Computed values

- non-crystalline As7Ge7S23Te63: r2SCAN+rVV10 (remark: a learned potential made the glass; the alloy has partly unmixed; its conductivities tend to be high) k_min(300 K) in the Cahill-Pohl model 0.25 W/mK, κ_min (Cahill-Pohl, high-T limit) 0.25 W/mK, longitudinal sound speed cL 2.23 km s⁻¹, S-wave velocity 1.20 km s⁻¹
- amorphous Sb59Se41: r2SCAN+rVV10 (remark: a learned potential made the glass; its conductivities tend to be high) k_min(300 K) in the Cahill-Pohl model 0.27 W/mK, κ_min (Cahill-Pohl, high-T limit) 0.27 W/mK, longitudinal sound speed cL 2.33 km s⁻¹, S-wave velocity 1.25 km s⁻¹